Calculated properties

Compound & Space group & System & Method & Remark & Result \\
\hline
RbTaB2O6 & Pmn21 & - & HSE06+D3 & - & calculated bandgap energy 5.2 eV \\
Mo$_3$Al$_2$Si$_4$ & No. 5 & - & r2SCAN & - & mass per unit volume 6.04 g/cc; energy relative to the most stable decomposition products 1 meV per atom; cohesive energy per atom 5.18 eV/atom; total DOS at the Fermi energy 0.49 per eV per atom \\
VAs & Cmcm & (111) surface & r2SCAN & - & work function 4.8 eV \\
NaLi2CrO4 & I-42m & - & r2SCAN+U & - & bulk modulus B$_0$ 58 GPa \\
ordered CdSe$_{0.8}$S$_{0.2}$ & No. 36 & - & r2SCAN+rVV10 & - & calculated minimum direct band gap 1.18 eV \\
Sc$_5$Ge$_3$ (10-10) & No. 193 & - & r2SCAN & - & surface energy 1.6 J/m2 \\
Y$_2$O$_2$Te & No. 139 & - & G0W0@r2SCAN & - & calculated G0W0 band gap 2.25 eV \\
YIrAl & No. 62 & - & r2SCAN & - & magnetization M 0.0 μB per atom \\
ScInS$_3$ & No. 11 & - & HSE06 & - & calculated minimum direct band gap 2.78 eV \\
Mg$_6$Ga$_7$O$_{16}$ & No. 220 & - & r2SCAN & - & formation energy from the elements -2.2 eV/atom \\
LiZn$_3$Ga & No. 63 & - & r2SCAN+rVV10 & - & shear elastic modulus 47 GPa; E 115 GPa \\
Ni(ClO$_4$)$_2$ & No. 148 & - & r2SCAN+U+rVV10 & the magnetic order is undecided & magnetization M 0.2 μB per atom \\